Computed values

the In(101)/Sc2Si2O7(110) interface was studied in r²SCAN+rVV10 (remark: this method failed a lab check: a work of adhesion's change between two substrates), where its work of separation W_sep equals 0.400 J/m², its min(W_sep, 2γ_metal) equals 0.400 J/m² and its θ_c equals 103 deg.

the P6/mmm YSi2(10-10)/P-4m2 AlInAs2(112) [zincblende (110)] interface, coincidence cell 2 was studied in r²SCAN+rVV10 with HSE06 band edges (remark: this method failed a lab check: a barrier's change between two metals on one substrate), where its n-type SBH equals 0.480 eV and its p-type SBH equals 0.918 eV.

Within r²SCAN+rVV10, the P-3m1 BaMg2Sb2(0001)/Fm-3m HfO2(111) interface is found to have a work of separation W_sep of 0.667 J/m², a smallest cross-interface atomic separation of 2.00 Å and an interface dipole of 0.490 eV.

Within r²SCAN+rVV10, the P63/mcm Zr5Al3C(10-10)/Fm-3m Cu(100) interface is found to have a work of separation W_sep of 3.32 J/m², a smallest cross-interface atomic separation of 2.31 Å and a contact potential difference Φ(Zr5Al3C) − Φ(Cu) of 0.0417 eV.

The (110) surface of RbFe2Te3 (Cmcm) was studied in DFT-r2SCAN, where its surface energy equals 0.12 J/m².

the P4/nmm TaMoN(001)/F-43m ZnS(110) interface was studied in r²SCAN+rVV10 (remark: this method failed a lab check: work of separation), where its work of separation W_sep equals 0.819 J/m².

P63/mmc MoSe2(0001) on R-3 ZnPdF6(0001) was studied in r²SCAN+rVV10 with HSE06 band edges, where its VBM of MoSe2 relative to ZnPdF6 equals 3.48 eV and its CBM of MoSe2 relative to ZnPdF6 equals 0.977 eV.

Within r²SCAN+rVV10, the Fm-3m RbBr(110)/P3221 SiO2(10-10) interface, coincidence cell 3 is found to have a smallest cross-interface atomic separation of 2.27 Å and an interface dipole of -2.47 eV.

Within r²SCAN+rVV10 with HSE06 band edges, the P42/mcm AgTaF6(001)/P42/mnm SnO2(100) heterointerface is found to have a VBM of AgTaF6 relative to SnO2 of 1.13 eV and a CBM of AgTaF6 relative to SnO2 of 3.48 eV.

the F-43m AlP(110)/P21/m Bi2In4S9(001) interface, coincidence cell 2 was studied in r²SCAN+rVV10, where its work of separation W_sep equals 1.27 J/m², its smallest cross-interface atomic separation equals 2.26 Å and its interface dipole equals 0.139 eV.

P6/mmm TaB2(10-11) on Fm-3m SrCl2(111) was studied in r²SCAN+rVV10, where its smallest cross-interface atomic separation equals 2.67 Å and its interface dipole equals 0.561 eV.

Ga2GeSe (No. 122) was studied in an estimate of the branch point (r²SCAN+rVV10), where its branch-point energy E_BP above the valence-band edge equals 0.22 eV.